Computed values

* SrPtSn2Si (I4mm, tetragonal), on the lattice of BaPtSn2Si: PBEsol+U+SOC calculated band gap 0.00 eV
* ScHfAuZn (P4mm, tetragonal): PET-OMAD-S (machine-learned potential) Voigt–Reuss–Hill shear modulus 38.53 GPa, E_Hill 103.4 GPa, stiffness matrix element C11 129.9 GPa, stiffness matrix element C12 96.15 GPa, stiffness matrix element C13 97.99 GPa, stiffness matrix element C33 134.8 GPa
* Hg2MgTe3 (Imm2, orthorhombic): PET-OMAD-S (machine-learned potential) cell volume per atom 34.2 Å³ per atom
* YScSi (P4/nmm): MACE-MPA-0 (machine-learned potential) (remark: without LO-TO splitting) highest phonon wavenumber at q = 0 (without LO–TO splitting) 245 cm^-1